{"compound": "Sc2ZnO4", "space_group": "R3m", "system": "at 12 GPa", "method": "RS-DDH", "calculated bandgap energy [eV]": 5.17}
{"compound": "4Hb-TaS2", "method": "HSE03", "calculated bandgap energy [eV]": 0.00}
{"compound": "LaZnSi", "space_group": "P63/mmc", "method": "PBEsol+U", "calculated bandgap energy [eV]": 0.00}
{"compound": "Ta2O5", "space_group": "Cmmm", "method": "HISS+SOC", "calculated bandgap energy [eV]": 4.37, "measured": "Ta2O5 (phase not stated): band gap = 4.0 eV"}
{"compound": "Lu2Ga2SiGe3O14", "space_group": "C2/m", "method": "PBEsol0", "calculated bandgap energy [eV]": 4.16}
{"compound": "RbNbSe3", "space_group": "Cmc21", "system": "on the lattice of RbNbS3", "method": "r²SCAN-L", "calculated bandgap energy [eV]": 0.00}
{"compound": "NbMo2Si6", "space_group": "C222", "system": "-2% biaxial strain in the (001) plane", "method": "PBEsol+DMFT", "calculated bandgap energy [eV]": 0.00}
{"compound": "HfNbW2N4", "space_group": "P3m1", "method": "DFT-HSE06", "calculated bandgap energy [eV]": 0.00}